gallium telluride (R-3m, #166), at T = 600 K by r2SCAN+rVV10 → κ_L along a 6.1 W/(m·K), κ_L,b 6.1 W/(m·K), lattice thermal conductivity along the c axis 0.75 W/(m·K)
LiNbO3-type lithium osmate, at T = 300 K by DFT (r2SCAN) → κ_L along a 16 W/(m·K), κ_L,b 16 W/(m·K), lattice thermal conductivity along the c axis 22 W/(m·K)
CuGa2AsSe2 (I-4m2), at 600 K by DFT (r2SCAN) → κ_L along a 4.7 W/(m·K), κ_L,b 4.7 W/(m·K), lattice thermal conductivity along the c axis 3.2 W/(m·K)
La2PdO4 (P4/ncc, #130), at T = 300 K by DFT (r2SCAN) → lattice contribution to the thermal conductivity 7.3 W/(m·K), κ_lat without phonon-isotope scattering 7.3 W/(m·K), lattice thermal conductivity at a grain size of 100 nm 4.2 W/(m·K), phonon thermal diffusivity 3.4 mm²/s, constant-volume heat capacity 2.16 MJ/(m³ K), heat-capacity-weighted phonon–phonon linewidth in per cent of frequency 1.4
bismuth niobate (P-1, #2), at T = 300 K by DFT (r2SCAN) → lattice contribution to the thermal conductivity 1.9 W/(m·K), κ_lat without phonon-isotope scattering 1.9 W/(m·K), lattice thermal conductivity at a grain size of 100 nm 1.6 W/(m·K), phonon thermal diffusivity 0.79 mm²/s, constant-volume heat capacity 2.39 MJ/(m³ K), heat-capacity-weighted phonon–phonon linewidth in per cent of frequency 4.2
Mn2VF6 (P4_2/mnm, #136), at T = 300 K by r2SCAN+U → lattice contribution to the thermal conductivity 7.0 W/(m·K), κ_lat without phonon-isotope scattering 7.0 W/(m·K), lattice thermal conductivity at a grain size of 100 nm 5.5 W/(m·K), phonon thermal diffusivity 2.5 mm²/s, constant-volume heat capacity 2.77 MJ/(m³ K), heat-capacity-weighted phonon–phonon linewidth in per cent of frequency 2.6
8H-zinc sulfide (P6_3mc, #186), at T = 600 K by DFT (r2SCAN) → κ_L along a 13 W/(m·K), κ_L,b 13 W/(m·K), lattice thermal conductivity along the c axis 10 W/(m·K)
Y2NiMnO6 (P21/c), at 300 K by r2SCAN+U → lattice contribution to the thermal conductivity 7.5 W/(m·K), κ_lat without phonon-isotope scattering 7.5 W/(m·K), lattice thermal conductivity at a grain size of 100 nm 4.8 W/(m·K), phonon thermal diffusivity 2.5 mm²/s, constant-volume heat capacity 2.95 MJ/(m³ K), heat-capacity-weighted phonon–phonon linewidth in per cent of frequency 1.6
KPtIO6 (P312, #149), at T = 300 K by DFT (r2SCAN) → κ_L along a 12 W/(m·K), κ_L,b 12 W/(m·K), lattice thermal conductivity along the c axis 1.1 W/(m·K)
PdAuF5 (P-1), at 300 K by DFT (r2SCAN) → κ_L along a 2.1 W/(m·K), κ_L,b 2.6 W/(m·K), lattice thermal conductivity along the c axis 2.9 W/(m·K)
Lu(SeO3)Cl (Pnma, #62), at T = 600 K by DFT (r2SCAN) → κ_L along a 0.68 W/(m·K), κ_L,b 1.9 W/(m·K), lattice thermal conductivity along the c axis 1.2 W/(m·K)
gallium(III) sulfide (Imm2, #44), at T = 300 K by DFT (r2SCAN) → lattice contribution to the thermal conductivity 14 W/(m·K), κ_lat without phonon-isotope scattering 14 W/(m·K), lattice thermal conductivity at a grain size of 100 nm 7.6 W/(m·K), phonon thermal diffusivity 8.4 mm²/s, constant-volume heat capacity 1.67 MJ/(m³ K), heat-capacity-weighted phonon–phonon linewidth in per cent of frequency 0.93
MnZrSe3 (C2/m, #12), at T = 300 K by DFT (r2SCAN) → lattice contribution to the thermal conductivity 1.2 W/(m·K), κ_lat without phonon-isotope scattering 1.2 W/(m·K), lattice thermal conductivity at a grain size of 100 nm 0.92 W/(m·K), phonon thermal diffusivity 0.74 mm²/s, constant-volume heat capacity 1.63 MJ/(m³ K), heat-capacity-weighted phonon–phonon linewidth in per cent of frequency 6.2
Ca4BiAsO (I4mm, #107), at T = 600 K by DFT (r2SCAN) → κ_L along a 1.7 W/(m·K), κ_L,b 1.7 W/(m·K), lattice thermal conductivity along the c axis 1.1 W/(m·K)
Sr3MgPdO6 (R-3c, #167), at T = 600 K by DFT (r2SCAN) → κ_L along a 2.5 W/(m·K), κ_L,b 2.5 W/(m·K), lattice thermal conductivity along the c axis 3.5 W/(m·K)
tin(IV) pyrophosphate (P-1, #2), at T = 300 K by DFT (r2SCAN) → lattice contribution to the thermal conductivity 3.7 W/(m·K), κ_lat without phonon-isotope scattering 3.8 W/(m·K), lattice thermal conductivity at a grain size of 100 nm 3.0 W/(m·K), phonon thermal diffusivity 2.0 mm²/s, constant-volume heat capacity 1.92 MJ/(m³ K), heat-capacity-weighted phonon–phonon linewidth in per cent of frequency 2.4
hafnium tritelluride (P2_1/m, #11), at T = 600 K by r2SCAN+rVV10 (remark: metallic, and in good metals electrons carry most of the heat; by r2SCAN, their part is 6.1 W/(m K) at 300 K; the lattice part leaves out scattering by electrons, so may be too high) → lattice contribution to the thermal conductivity 1.8 W/(m·K), κ_lat without phonon-isotope scattering 1.8 W/(m·K), lattice thermal conductivity at a grain size of 100 nm 1.5 W/(m·K), phonon thermal diffusivity 1.3 mm²/s, constant-volume heat capacity 1.41 MJ/(m³ K), heat-capacity-weighted phonon–phonon linewidth in per cent of frequency 3.3
SbO2F (Cc), at 300 K by DFT (r2SCAN) → lattice contribution to the thermal conductivity 13 W/(m·K), κ_lat without phonon-isotope scattering 13 W/(m·K), lattice thermal conductivity at a grain size of 100 nm 8.4 W/(m·K), phonon thermal diffusivity 5.2 mm²/s, constant-volume heat capacity 2.52 MJ/(m³ K), heat-capacity-weighted phonon–phonon linewidth in per cent of frequency 2.0
La6IrO12 (R-3, #148), at T = 600 K by DFT (r2SCAN) → lattice contribution to the thermal conductivity 2.2 W/(m·K), κ_lat without phonon-isotope scattering 2.2 W/(m·K), lattice thermal conductivity at a grain size of 100 nm 1.8 W/(m·K), phonon thermal diffusivity 0.91 mm²/s, constant-volume heat capacity 2.46 MJ/(m³ K), heat-capacity-weighted phonon–phonon linewidth in per cent of frequency 5.5
CdAlAsSe (R3m, #160), at T = 600 K by r2SCAN+rVV10 → κ_L along a 5.3 W/(m·K), κ_L,b 5.3 W/(m·K), lattice thermal conductivity along the c axis 3.8 W/(m·K)
Ba3Ga3TaSi2O14 (P321), at 300 K by DFT (r2SCAN) → κ_L along a 2.5 W/(m·K), κ_L,b 2.5 W/(m·K), lattice thermal conductivity along the c axis 3.8 W/(m·K)
Na2ZrSe3 (C2/m, #12), at T = 300 K by DFT (r2SCAN) → κ_L along a 1.8 W/(m·K), κ_L,b 1.5 W/(m·K), lattice thermal conductivity along the c axis 1.1 W/(m·K)
beta-VO(PO4) (Pnma), at 300 K by DFT (r2SCAN) → κ_L along a 3.2 W/(m·K), κ_L,b 9.3 W/(m·K), lattice thermal conductivity along the c axis 3.6 W/(m·K)
NiGaCr4S8 (F-43m, #216), at T = 300 K by DFT (r2SCAN) → lattice contribution to the thermal conductivity 15 W/(m·K), κ_lat without phonon-isotope scattering 15 W/(m·K), lattice thermal conductivity at a grain size of 100 nm 7.2 W/(m·K), phonon thermal diffusivity 7.2 mm²/s, constant-volume heat capacity 2.10 MJ/(m³ K), heat-capacity-weighted phonon–phonon linewidth in per cent of frequency 0.61